{"compound": "RaPo3", "space_group": "P4/mbm", "method": "BEEF-vdW", "m_e* [m0]": 0.18}
{"compound": "beta-GaSe", "system": "point defect Pt_{Ga}, 1/16 substitution", "method": "rVV10", "cell length a [Å]": 3.867, "unit-cell parameter c [Å]": 15.91, "average distance from the dopant site to its 4 nearest neighbors [Å]": 2.471, "change in cell volume per atom [%]": -0.476}
{"compound": "Sr2Au3Ga4Bi", "space_group": "P-4m2", "system": "neutral Ga vacancy (site 1 of 3), 30-atom cell, from the pure elements", "method": "r²SCAN+D4", "defect formation enthalpy ΔH_f [eV]": 1.4}
{"compound": "IrRh4", "space_group": "R-3m", "system": "(10-11) surface, 4.6 Å film", "method": "HSE06", "density of states within about 0.2 eV of the Fermi energy [states/eV per atom]": 1.138}
{"compound": "(010) Cs₂Zn₂STe₂ surface", "space_group": "C2/m", "system": "d_slab = 11.0 Å", "method": "HSE06", "electron affinity (EA) [eV]": 2.1}
{"compound": "La2RuRhGe4", "space_group": "Pm", "method": "r²SCAN", "density of states within about 0.4 eV of the Fermi energy [states/eV per atom]": 0.379}
{"compound": "Sc₃Rh₂Pt", "space_group": "P4/mmm", "method": "SevenNet-0 (machine-learned potential)", "lowest ω_opt(Γ) (< 0 if imaginary) [1/cm]": 51.46}
{"compound": "MgSc2Ir", "space_group": "Fm-3m", "method": "HSE06", "density of states within about 0.2 eV of the Fermi energy [states/eV per atom]": 0.662, "Fermi velocity averaged over the Fermi surface [10⁵ m/s]": 3.597}